DFT results

r²SCAN predicts that Mg2VO3 in P-3m1 has a D_calc of 4.32 g/cm³, a signed distance to the hull of all other phases (positive above) of 7 meV atom⁻¹ and a cohesive energy of the solid of 5.49 eV per atom.
r2SCAN+rVV10 predicts that CaTa2O5Cl2 in I4/mmm has a D_calc of 5.46 g/cm³, a signed distance to the hull of all other phases (positive above) of 119 meV atom⁻¹ and a cohesive energy of the solid of 6.49 eV per atom.
r²SCAN predicts that Eu2YBe2Si4 in P-3m1 has a D_calc of 4.99 g/cm³, a cohesive energy of the solid of 4.44 eV per atom and a D(E_F) of 0.48 per eV per atom.
r²SCAN predicts that VBO4 in I4_1/amd (spin-paired calculation) has a D_calc of 4.40 g/cm³ and a cohesive energy of the solid of 6.05 eV per atom.
r2SCAN+U predicts that Co2V4O13 in C2/m has a D_calc of 3.71 g/cm³.
r2SCAN+U gives Be10Mn3O16 in P2/m a D_calc of 3.82 g/cm³ and a signed distance to the hull of all other phases (positive above) of 82 meV atom⁻¹.
r²SCAN gives YWN3 in R3c a D_calc of 8.55 g/cm³, a signed distance to the hull of all other phases (positive above) of 32 meV atom⁻¹ and a cohesive energy of the solid of 6.47 eV per atom.
r2SCAN+rVV10 predicts that NbO2I in Pnma has a D_calc of 5.42 g/cm³, a signed distance to the hull of all other phases (positive above) of -20 meV atom⁻¹ and a cohesive energy of the solid of 5.71 eV per atom.
r²SCAN predicts that SrCaMn2Ge2 in P4mm has a D_calc of 4.65 g/cm³, a signed distance to the hull of all other phases (positive above) of 7 meV atom⁻¹ and a cohesive energy of the solid of 3.60 eV per atom.
r²SCAN gives CsAgH2 in I4/mcm a D_calc of 4.34 g/cm³, a signed distance to the hull of all other phases (positive above) of 10 meV atom⁻¹ and a cohesive energy of the solid of 2.18 eV per atom.
r2SCAN+D4 gives NH4PBr4 in C2/m a D_calc of 2.90 g/cm³.
r2SCAN+rVV10 predicts that Ni(OH)2 in P-3m1 has a D_calc of 4.11 g/cm³, a signed distance to the hull of all other phases (positive above) of 7 meV atom⁻¹ and a cohesive energy of the solid of 4.18 eV per atom. In the lab, it shows a density of 3.95 g/cm³ (theophrastite, calculated from X-ray cell).